First-principles data

Calculations on monoclinic Ti$_2$YCeLa$_2$O$_{10}$ in Pm (temperature: 1600) with PET-OMat yield a thermal expansion anisotropy (α$_{max}$ − α$_{min}$ along the cell axes) from 300 K to 1600 K in MD with a universal potential of 24.0 ppm/°C.
Calculations on tetragonal Al$_8$Re$_9$Si$_{10}$ in I4mm (temperature: 1600) with PET-MAD yield a thermal expansion anisotropy (α$_{max}$ − α$_{min}$ along the cell axes) from 300 K to 1600 K in MD with a universal potential of 1.2 ppm/°C.